Calculated properties

compound, case, functional, remark, result
thermal Mo ALD on Mo(110) with Cp2MoCl2 dosed before O3, "doses: 10 Pa for 2 s then 100 Pa for 10 s, with 5 s purges", a mean-field microkinetic model on RPBE//rev-vdW-DF2 (worse than guessing on published processes), "this model missed its lab check; the precursor already loosens a ligand as it lands; the model has no sink for the precursor's carbon, so any that stays limits growth; saturation is unsure, as dense layers rebuild the surface; no growth of Mo, with solid C favoured; that may be false, as this functional puts deposition too far uphill", net areal density of Mo atoms added per cycle at 100 °C 0.00 atoms/nm²
(110) facet of ZnF2, "top Zn atom (originally bonded to 5 F) carrying 2 tfac (the surface has 2 F fewer; tfac = trifluoroacetylacetonate), periodic surface cell, 1.65 nm² in area", r2SCAN+rVV10, a state may be metastable, Bader charge of the Zn atom 1.51 e; summed ligand Bader charge -1.39 e; outward displacement of the Zn atom 0.26 angstrom; bond length from the Zn atom to its nearest bonded surface atom 2.00 angstrom; no. of Zn-surface bonds left 4
gaseous BFCl2, name: dichlorofluoroborane, binary-encounter-Bethe (BEB) theory on G0W0 levels//ωB97X-D3(BJ), this method missed its lab check, total electron ionization (EI) cross-section maximum 8.85 Å²
a-InZnO (In:Zn = 2:1), "Zn atom (bonded to 4 O; 2.89 Å from the defect) at interstitial H (charge +1; as a hydroxyl; nearest metals In at 2.6 Å, In at 2.6 Å, In at 2.7 Å, Zn at 2.8 Å and Zn at 2.9 Å)", HSE06 on r2SCAN geometries, such values missed their lab check; a learned potential made the glass, ⁶⁷Zn NMR quadrupolar coupling parameter C_Q 29.2 MHz